## SrAg₂PbGe (strontium silver lead germanide) (space group C2)
vdW-DF3-opt2 results
theoretical bandgap: 0.0 eV